DFT results

a mean-field microkinetic model on RPBE//rev-vdW-DF2 (worse than guessing on published processes) run on thermal ALD of Ir on Ir(111) using IrF6 and N2H4, doses: 10 Pa for 2 s then 100 Pa for 10 s, with 5 s purges (remark: this model missed its lab check; no growth of Ir; that may be false, as this functional puts deposition too far uphill) finished: net GPC (Ir, 100 °C) = 0.00 atoms/nm², net GPC (Ir, 200 °C) = 0.00 atoms/nm², net GPC (Ir, 300 °C) = 0.00 atoms/nm²
RPBE//PBE0-D3(BJ) run on gas-phase reaction Al(CH3CH(CH2)CH3)2(CH3) → Al(CH3CH(CH2)CH3)(CH3) + CH3CH(CH2)CH3 (remark: not checked against measurements) finished: reaction enthalpy at 298 K = 268.4 kJ/mol
transition-state theory on ωB97M(2)//PBE0-D3(BJ) run on gas-phase reaction SiH2Me2 + HF → SiHMe2F + H2 (remark: not checked against measurements; the barrier from the reactants' complex may be much higher) finished: common logarithm of the pseudo-unimolecular rate constant in s⁻¹ at 200 °C with the co-reactant at 100 Pa = -10.3, common logarithm of the pseudo-unimolecular rate constant in s⁻¹ at 300 °C with the co-reactant at 100 Pa = -7.9, common logarithm of the pseudo-unimolecular rate constant in s⁻¹ at 400 °C with the co-reactant at 100 Pa = -6.2
rev-vdW-DF2 run on adlayer of atomic Ti on Si/Ti-terminated C54-TiSi2(131) (axes a < b < c), simulation cell of 1.11 nm² in the surface plane (remark: lies above a mixture of thinner and denser layers in rev-vdW-DF2) finished: WF at 9.0 per nm² = 3.92 eV, Δq_Bader per adsorbate (mean, negative for electron gain) at 9.0 nm⁻² = 0.44 e
DD-RSH-CAM run on rutile TiO2 (P42/mnm), interstitial Si (remark: a lower state may be missing; this method missed its lab check) finished: charge-state transition level (3+/4+) referenced to the VBM = 3.83 eV, charge-state transition level (3+/4+) under the CBM = 0.25 eV
hybrid DFT (HSE06) run on an O vacancy holding one H in amorphous In-Ga-Zn oxide (In:Ga:Zn = 5:1:6), mean over sites (remark: a learned potential made the glass; not checked against measurements; in r2SCAN it would probably ionise first at some sites) finished: easiest single-hop barrier for conversion of metal-bound hydrogen to hydroxyl, charge state +1 = 1.14 eV, minimum single-hop migration barrier of H among metal sites, q = +1 = 1.37 eV
DD-r²SCAN run on ferroelectric orthorhombic hafnium(IV) oxide, v_O, O site surrounded by 4 Hf atoms averaging 2.18 Å away, m_tot(q = -1) = 1 μB, m_tot(q = -2) = 0 μB finished: charge-state transition level (2-/1-) referenced to the VBM = 6.01 eV, charge-state transition level (2-/1-) under the CBM = 0.86 eV
DD-RSH-CAM run on rhombohedral yttrium oxide fluoride (R-3m, #166), Ru_Y finished: ZPL (h⁺ capture at q = -1) = 4.73 eV, lattice reorganization energy λ (h⁺ capture, initial q = -1) = 1.31 eV, average phonon energy for hole capture in charge state -1 = 66 meV, lower bound on the Huang–Rhys factor S for hole capture in charge state -1 = 19.7, classical NMP hole-capture barrier (initial charge state -1) = 2.24 eV, peak photon energy emitted if hole capture by the -1 charge state is radiative = 3.42 eV